clean Ge(111)-2×2 adatom surface, reaction GeH3Cl(g) → GeH3* + Cl* (dissociative adsorption; GeH3 goes to the Ge rest atom and Cl to the Ge adatom) at an adatom and the nearest rest atom (bare Ge and bare Ge), A = 1.66 nm² per surface cell
functional: transition-state theory on r2SCAN+rVV10
remark: this method missed its lab check on barriers
log10 r (r in s⁻¹ per free site), from the gas phase at 1 Torr and 300 °C: 2.6
log10 r (r in s⁻¹ per free site), from the gas phase at 1 Torr and 400 °C: 2.5
log10 r (r in s⁻¹ per free site), from the gas phase at 1 Torr and 500 °C: 2.4
log₁₀ of the first-order rate constant for reaction from the adsorbed state, in s⁻¹, at 300 °C: 9.7
log₁₀ of the first-order rate constant for reaction from the adsorbed state, in s⁻¹, at 400 °C: 10.0
log₁₀ of the first-order rate constant for reaction from the adsorbed state, in s⁻¹, at 500 °C: 10.2

a-In-Zn-O (cation ratio In:Zn = 1:2), Zn atom (bonded to 4 O; 3.74 Å from the defect) at an O vacancy (charge +2; the missing O was bonded to 2 In and 2 Zn; nearest metals Zn at 2.2 Å, In at 2.5 Å, In at 2.6 Å, Zn at 2.7 Å and Zn at 3.1 Å)
functional: LAK on r2SCAN geometries
remark: such values missed their lab check; a learned potential made the glass
C_Q (e²qQ/h) of ⁶⁷Zn: 17.3 MHz

intermediate of the gas-phase ligand exchange Ni(acac)2 + SiH3N(CH3)2 → Ni(N(CH3)2)(acac) + SiH3OC(CH3)(CHC(CH3)(O)), triplet, with both the old and the new bonds; acac: acetylacetonate
functional: ωB97X-D3(BJ)
Ni–Si bond length (additional bond between the reactants): 2.55 Å
order of the additional nickel-silicon bond between the two reacting species from Mayer analysis: 0.27
Ni–H bond length (additional bond between the reactants): 1.68 Å
order of the additional nickel-hydrogen bond between the two reacting species from Mayer analysis: 0.46
Hirshfeld partial charge summed over the first reactant's atoms: 0.13 e
excess of spin-up over spin-down electrons on the first reactant's atoms: 1.80

indium monoarsenide [F$\bar{4}$3m], [211] tensile deformation with full transverse and shear relaxation
functional: RPBE
true tensile stress at 1% strain: 0.64 GPa
true tensile stress at 2.5% strain: 1.61 GPa
true tensile stress at 5% strain: 3.11 GPa
true tensile stress at 7.5% strain: 4.48 GPa
true tensile stress at 10% strain: 5.69 GPa
true tensile stress at 12.5% strain: 6.64 GPa

4H-carborundum [P6$_3$mc], substitutional Ca impurity at the C site (CaC), 4H, C(h) site, q = +2, Ca off-site after relaxation
functional: r²SCAN
remark: rough, as its electronic state depends on the k-points
interatomic distance from Ca to its 3rd nearest Si among the neighbours of Ca and of its original site: 2.68 Å
radial force constant for the 3rd shortest Ca–Si contact (counting Si atoms neighbouring Ca or its unrelaxed site): 6.7 eV/Å²
distance r(Ca–Si) to the 4th nearest Si (counting atoms neighbouring Ca or its site before relaxation): 2.77 Å
Ca–Si bond-stretching force constant (4th closest Si atom among the neighbours of Ca and of its original site): 5.4 eV/Å²

amorphous Al$_2$O$_3$ surface with OH at an areal density of 7.2 nm⁻², W atom (in a molecule with no bond to the surface; bonded to 6 C) of intact adsorbed W(CO)6, adsorbate coverage of 0.90 per nm²
functional: r2SCAN ΔSCF on r2SCAN+rVV10 geometries
remark: its lab check passed, but had no case like this; one small patch, and a learned potential made the glass; the surface is metastable, as it has a lower form; its calibration, in a metal, may not carry over; a bond of the surface opens; less sure for a transition metal in a compound
binding energy E$_b$ of the tungsten 4f7/2 level with respect to the vacuum level of the surface without adsorbates (calibrated to one measured line): 37.18 eV

reaction Al(C2H5)3* → Al(C2H5)2* + C2H5* on Al-terminated RuAl(100) precovered with 2.5 acac per nm², 1.61 nm² cell, acac: acetylacetonate
functional: rev-vdW-DF2
r(Al···C) of the scissile bond in the transition structure: 3.98 Å
magnitude of the TS imaginary frequency with the slab atoms held fixed: 168 cm^-1
net Bader charge of the adsorbate at the transition state: -0.44 e
ZPVE correction to the forward barrier height: -0.03 eV

outward diffusion of N at the Si-terminated tetragonal WSi2(112) surface, 1.2 N atoms/nm², from its most stable site 2.15 to 4.3 Å deep to that up to 2.15 Å deep
functional: rev-vdW-DF2
remark: not checked against measurements; not the effective barrier, as the route passes a lower minimum that would trap the atom
saddle-point energy relative to the initial site, ZPE not included: 0.42 eV

cubic yttrium sesquioxide [Ia$\bar{3}$], complex of a substitutional Al impurity at the Y site and a vacancy on the Y sublattice (AlY–VY), charge -3, on the Y site with 6 O at 2.28 Å and the Y site with 6 O at 2.25 to 2.33 Å, atom: O with 3 Y at 2.14 to 2.25 Å, 2.6 Å from the defect
functional: r²SCAN
ground-state partial charge on oxygen from Bader analysis: -1.42 e
Δq$_{Bader}$(O) relative to the pristine bulk: 0.05 e

beta-Si3N4 [P63/m], Hf on Si's site next to O on N's site, charge 0, spin 1/2, on the N site with 3 Si at a mean 1.73 Å, about Cs symmetry, nucleus: Si with 1 O at 1.70 Å and 3 N at 1.70 to 1.71 Å, 3.29 Å from the atom with the most spin
functional: HSE
remark: this charge is never the stable one; the isotropic part lacks core polarization
eigenvalue of A(²⁹Si) closest to zero: -9.49 MHz
intermediate-magnitude principal value of the ²⁹Si hyperfine tensor: -9.73 MHz
largest-magnitude principal component of A(²⁹Si): -12.4 MHz

pristine Ta(110), Cl atom (bonded to 3 Ta of the surface) of the adsorbed product of the step SiH2Cl2 → SiH2Cl* + Cl*, adsorbate coverage of 0.81 per nm²
functional: PBEsol ΔSCF on r2SCAN+rVV10 geometries
remark: not checked against measurements; the product may have lower forms
BE(Cl 2p3/2) + Φ(adsorbate-free surface) − BE(Cl 2p3/2, Cl bonded to Si in SiH$_2$Cl$_2$ gas): -1.82 eV

the reaction Ni(EtCp)2(g) + 5 CH3CH(CH3)OH(g) → Ni(s) + 5 CH3C(CH3)O(g) + 7 C2H4(g)
functional: optB88-vdW//rev-vdW-DF2
remark: this method missed its lab check, putting depositions too far uphill
reaction energy (electronic): 4.61 eV
reaction Gibbs energy at 200 °C with all gaseous species at partial pressures of 1 bar: -1.17 eV
reaction Gibbs energy at 300 °C with all gaseous species at partial pressures of 1 bar: -2.23 eV
reaction Gibbs energy at 400 °C with all gaseous species at partial pressures of 1 bar: -3.27 eV

H-terminated InN(0001), reaction SiH2Cl2(g) + H* → SiH2Cl* + HCl(g) (exchange with a surface group; the molecule's Cl atom bonds to the surface group's H atom, and the rest of the molecule stays on the surface) at a surface In atom, 75% H coverage of the top-layer atoms, lateral cell area 1.30 nm²
functional: transition-state theory on rev-vdW-DF2//r2SCAN+rVV10
remark: not checked against measurements; other bonds change too; the products lie above the transition state
log10 r (r in s⁻¹ per free site), from the gas phase at 1 Torr and 400 °C: 0.1
log10 r (r in s⁻¹ per free site), from the gas phase at 1 Torr and 550 °C: 0.5
log10 r (r in s⁻¹ per free site), from the gas phase at 1 Torr and 700 °C: 0.8

bare monoclinic HfO2(001), Cl atom (bonded to Al) of intact adsorbed AlCl3, coverage 0.95 per nm²
functional: HSE06 ΔSCF on r2SCAN+rVV10 geometries
remark: not checked against measurements; the surface is metastable, as it has a lower form; at best metastable, as a reacted form is lower
Cl 2p3/2 core-electron binding energy shift (ΔCEBE) relative to Cl bound to Al in an isolated AlCl$_3$ molecule: -2.91 eV

ZrSiO4 [I41/amd], In migration by the interstitial mechanism, path: the lowest for long-range travel along one line, charge +3
functional: r²SCAN
remark: a rival form or path lies close; not checked against measurements
migration volume ΔV$_m$ = ∂E$_m$/∂P: 0.0 Å^3
rate of change of the diffusion barrier with equibiaxial tensile strain in the (001) plane: -238 meV/%
strain derivative of the migration barrier for uniaxial stress along [100] (tensile strain positive): -114 meV/%

dissociation of adsorbed AlH$_2$(CH$_3$) into adsorbed AlH$_2$ and CH$_3$ on the (101) surface of θ-CuAl$_2$, Al/Cu-terminated
functional: rev-vdW-DF2
remark: this method missed its lab check
E$_{TS}$ − E$_{IS}$, with the adsorbed reactant as initial state: 0.57 eV
apparent activation energy relative to the gas-phase reactant: -1.06 eV

Si–O bond cleavage by aqueous H$_2$PO$_4$⁻ in the low-k organosilicate cluster model Si(OSiH$_3$)(CH$_3$)$_2$-OSiH$_3$, with 3 extra explicit water molecules and 1 M etchant, via an associative route
functional: ωB97M-V/C-PCM//B3LYP-D4
remark: this method missed its lab check; no saddle was found, so a constrained structure stands in for it; in ωB97M-V/SMD it lies below a neighboring minimum, so is no barrier from that side
free energy of the Si–O bond-forming transition state TS1 relative to the isolated reactants at 25 °C: 59.3 kJ mol⁻¹

Al$_2$SbAs [P$\bar{4}$m2], substitutional Fe impurity at the Al site (FeAl), ordered alloy
functional: DD-RSH-CAM
remark: may be too deep; this method missed its lab check on levels
no-phonon line energy for electron trapping by the defect in charge state 0: 0.97 eV
reorganization energy for electron capture by the q = 0 defect: 0.14 eV
mean phonon energy of the q → q − 1 electron-capture transition with q = 0: 37 meV
S (Huang–Rhys, lower bound) for e⁻ capture at q = 0: 4.0
classical barrier for electron capture by multiphonon emission at a center of charge 0: 1.16 eV
E$_{em}$ (radiative e⁻ capture, initial charge 0): 0.82 eV

interstitial H in amorphous In-Sn-O with an In/Sn atomic ratio of 9/1
functional: HSE06 (relaxed in HSE06)
remark: a learned potential made the glass; not checked against measurements; the RPA puts such levels lower in energy; some of its traps are shallow in r2SCAN, and may ionise in a larger cell
SD of the (+1/-1) CTL over sites: 0.28 eV
standard deviation of the (+1/-1) charge transition level over sites, after any downhill hop in each charge state: 0.28 eV

substitutional B at the Si site near the interface between SiO$_2$ and the polar faces of 4H-SiC, 4H-SiC(000$\bar{1}$)/SiO$_2$, C face, interface 2, 1.5 Å inside the SiC, site coordination 4 C
functional: r²SCAN
remark: one site in one model; shallow levels aren't counted
equilibrium defect charge at E$_F$ − E$_V$ = 0, referenced to the 4H-SiC valence band: 1 e
equilibrium defect charge with E$_F$ aligned to the bottom of the conduction band of 4H-SiC: -1 e

amorphous phase of ZnSnO$_3$, reaction Zn-O + H2 → Zn-H + H-O of one molecule with one Zn-O bond, mean value for 3 representative bonds
functional: r2SCAN on r2SCAN+rVV10 geometries
remark: barely checked against measurements; a learned potential made the glass; probably about 0.2 eV too low, to judge by coupled cluster on molecules; the search is unsure in glasses with a metal; reducing the cations instead may be far more favourable; at some sites the attacked bond doesn't fully break; a higher saddle may lie on the way; at some sites a higher saddle may lie on the way; at some sites the energy may include a settling of the glass
E$_{TS}$ (vs. free gas + empty glass): 1.82 eV

pristine W(110), surface W atom (bonded to 10 W, and to C of the adsorbate; level with the adsorbate-free surface's top heavy atom; one of 2 alike) beside the adsorbed product of the step Me* → CH2* + H* (earlier: Me is adsorbed alone), adsorbate coverage of 0.88 per nm²
functional: r2SCAN ΔSCF on r2SCAN+rVV10 geometries
remark: its lab check passed, but had no case like this; the product may have lower forms
W 4f7/2 core-level binding energy relative to E$_F$ (calibrated against one experimental peak): 31.26 eV
XPS chemical shift of W 4f7/2 from the substrate component: -0.13 eV
initial-state contribution to the W 4f7/2 core-level shift relative to the substrate peak: 0.04 eV
final-state component of the W 4f7/2 CLS (referenced to the substrate line): -0.17 eV

elementary step RhF$_6$* → RhF$_5$* + F* on the Rh-precovered (20.2 per nm²) Si-terminated RhSi(011) surface of MnP type, axes b < a < c, in-plane cell area 1.58 nm²
functional: harmonic transition-state theory on RPBE//rev-vdW-DF2
remark: may be too fast, as any rise to the separated fragments isn't counted
base-10 logarithm of the reactive sticking coefficient at 300 °C: 0.0

the reaction Ru(acac)3* → Ru(acac)2* + acac* on Ru(0001) precovered with 5.7 CO per nm², 1.59 nm² cell, acac: acetylacetonate
functional: harmonic transition-state theory on optB88-vdW//rev-vdW-DF2
remark: the same calculation in rev-vdW-DF2 missed its lab check on clean surfaces' barriers; the path may rise further; any barrier to entering the layer is left out; only an estimate, as no saddle converged; may be too fast, as any rise to the separated fragments isn't counted
log10(reaction probability per collision from the gas) at 300 °C, site blocking by the layer ignored: 0.0